Simulation summary

formula  space group  case  functional  mean nearest-neighbour (NN) spacing [Å]  slab thickness d between the centres of the outermost atoms [Å]  minimum nearest-neighbour distance [Å]
Y2PTe  R-3m  (11-20) facet, 6.1 Å slab  r2SCAN meta-GGA  2.840  4.572  2.702